| formula | space group | system | functional | d_min(Au–S), q = +1 [Å] | d_min(Au–Zn), q = -1 [Å] |
|---|---|---|---|---|---|
| Zn₄SeS₃ | P4̄3m | interstitial Au (Auᵢ), an ordered alloy | DFT (r2SCAN) | 2.29 | 2.41 |